Computed values

## monoclinic MgRuO4 in P2/c, No. 13
r²SCAN results
density: 4.89 g/cm³
energy above competing phases: 43 meV/atom
cohesive energy: 4.83 eV/atom

## Zn3Ti2O7 in Cmc21
r²SCAN results
density: 5.49 g/cm³
energy above competing phases: 68 meV/atom
cohesive energy: 5.23 eV/atom

## rhombohedral YInSe3 in R3m, No. 160
DD-r2SCANH with spin-orbit coupling results
excess of the least direct gap over the band gap by DD-r2SCANH: 0.00 eV

## rhombohedral HfCu4Be in R3m, No. 160
r²SCAN results
shear modulus: 86 GPa
Young's modulus: 220 GPa